First-principles data

According to DFT-PBE, sinoite (disilicon dinitride oxide) (+1.5% [001]/[100] shear strain) has a calculated E_g of 4.9 eV.
At the hybrid DFT (HSE06) level, orthorhombic ordered SrZr0.5Ti0.5O3 in Pmm2 (in the unit cell of Ba2ZrTiO6) shows a calculated E_g of 4.0 eV.
According to DFT (r2SCAN), RbK2Mn2F7 in I4/mmm (+1.5% biaxial strain in the (001) plane) (remark: not the ground state) has a largest atomic spin magnetic moment of 4.183 μB, a strain energy of 2.237 meV atom⁻¹ and an average in-plane stress (σ_xx + σ_yy)/2 (tensile > 0) of 1.470 GPa.
According to DFT (LDA), MnZnS2 in Cm (+2% biaxial strain in the (010) plane, other dimensions held) has a largest atomic spin magnetic moment of 3.877 μB.
At the DFT-PBE level, epsilon-zirconium dihydride shows a N(E) within ~0.2 eV of E_F of 0.215 states/eV per atom, a Fermi-surface average of v_F of 4.182 10⁵ m/s, an isotropically averaged Drude plasma energy of 3.626 eV, a bare in-plane plasma frequency ω_p,ab of 3.569 eV, a bare c-axis plasma frequency ω_p,c of 3.736 eV and a ρ × λ (directional average) of 19.52 10⁻¹⁶ Ω m².
At the DFT-PBE level, monoclinic NaCrSe2 in C2/m (under 3 GPa) (remark: not the ground state) shows a hole effective mass m_h* harmonically averaged over directions of 0.490 mₑ and a largest atomic spin magnetic moment of 2.757 μB. When NaCrSe2 (R-3m) at ambient pressure is measured, the ordered moment is 2.3 μB (for Cr, neutron diffraction).
At the HSE06@PBE level, tetragonal Mg4Sb2O in I4/mmm shows a calculated E_g of 0.7 eV.
At the r²SCAN+D3(BJ) level, rhombohedral lithium niobate in R3c (-3% strain applied along the [1-100] axis) shows a hole effective mass m_h* harmonically averaged over directions of 1.881 mₑ.
At the MACE-MPA-0 (machine-learned potential) level, monoclinic CaTiCd4Sb4 in P2/m (remark: without LO-TO splitting) shows a highest phonon wavenumber at q = 0 (without LO–TO splitting) of 151 cm-1.
According to PBE+D3(BJ), monoclinic TiCl4 (titanium tetrachloride) in P2/c (remark: without LO-TO splitting) has a highest phonon wavenumber at q = 0 (without LO–TO splitting) of 442 cm-1.
At the DFT-PBE level, hexagonal NbSiC2 in P6_3mc (-1.6% strain applied along the [11-20] axis) shows a mean lateral strain ε_lat of 0.386 %.
According to DFT-PBE, monoclinic NbW3Se6Te2 in Pm (remark: doubtful: it includes the strain energy of another functional's geometry) has a formation energy per atom of -0.5 eV atom⁻¹.